r²SCAN+rVV10 predicts that MnAu₃Te₄ (P4̄3m) has a rigidity modulus of 14.2 GPa, a modulus of elasticity of 37.9 GPa, a lateral contraction ratio ν of 0.33, a density of 9.05 g/cc, a bulk modulus of 37.6 GPa and a universal anisotropic index of 0.28. r²SCAN+U gives MnV₂SbO₈ (Cmmm) an electron effective mass along b of 0.81 mₑ, an electron effective mass along c of 0.99 mₑ and an effective electron mass in the a direction of 3.0 mₑ. r²SCAN shifted to the HSE06 gap predicts that Ag₂TiTeO₆ (R3) has a n(0) of 2.16, an ε_∞ of 4.65, an index of refraction n for 589 nm light of 2.26, a zero-frequency electronic birefringence Δn(0) of 0.045, a Δn at 589 nm of 0.055 and an absorption threshold for vertical transitions at α = 1 μm⁻¹ of 2.83 eV. r²SCAN predicts that Mg2Ir (I4/mmm) has a σ_abs/V for a small spherical nanoparticle in water at λ = 400–700 nm of 21 μm²/μm³ and a σ_abs/V for a small spherical nanoparticle in water at λ = 700–1350 nm of 5.5 μm²/μm³. HSE06 predicts that Bi2O3 (Pbcn) has a calculated direct band gap of 3.10 eV, a bandgap calculated with spin–orbit coupling (SOC) of 2.87 eV and a calculated spin-orbit-corrected direct band-gap energy of 3.01 eV. Measurements on Bi2O3 (phase not stated) find a band gap of 2.8 eV (300 K, direct). Measurements on Bi2O3 (β, tetragonal, P-421c) find a band gap of 2.58 eV. r²SCAN gives ZrTi₂Al₃ (Cmmm) (remark: metallic, and in good metals electrons carry most of the heat) a bulk/shear modulus ratio of 1.53, a longitudinal acoustic velocity of 6.98 km/s, a shear sound velocity of 4.12 km/s, an average sound speed v_avg of 4.57 km/s, a Debye temperature T_D of 526 K and a minimum lattice thermal conductivity κ_min of 1.3 W/m-K. r²SCAN shifted to the HSE06 gap gives lanthanum tungsten nitride (Ama2) a calculated E_onset − E_g of 0.13 eV, an absorption threshold for vertical transitions at α = 10 μm⁻¹ of 3.31 eV, a direct absorption coefficient at 589 nm of 0.00 per μm and a theoretical maximum power conversion efficiency of a 0.5 μm thick solar cell from direct absorption of 12.3 %. r²SCAN gives RhZr₃S₆ (R3̄) a stiffness matrix element C11 of 146 GPa, a stiffness matrix element C12 of 38.2 GPa, a stiffness matrix element C13 of 42.2 GPa, a stiffness matrix element C33 of 127 GPa, a stiffness matrix element C44 of 43.6 GPa and a stiffness matrix element C14 of -0.3 GPa. r²SCAN gives Y₁₁Fe₄In₉ (Cmmm) an atomic volume of 24 Å^3/atom. r²SCAN+U+rVV10 shifted to the HSE06 gap gives vanadium(IV) fluoride (I4/mmm) an ordinary refractive index at 589 nm of 1.62 and a refractive index n_c at 589 nm of 1.94. r²SCAN gives Zr4InC2As (P-6m2) a ⟨q_Bader⟩(Zr) of 1.70 e, a ⟨q_Bader⟩(In) of -0.97 e, a ⟨q_Bader⟩(C) of -2.21 e and a ⟨q_Bader⟩(As) of -1.41 e. r²SCAN+U predicts that K₃CuCd₂F₉ (C2/m) has an average QTAIM atomic volume of K of 19.5 Å^3, an average QTAIM atomic volume of Cu of 8.7 Å^3, an average QTAIM atomic volume of Cd of 13.7 Å^3 and an average QTAIM atomic volume of F of 15.0 Å^3.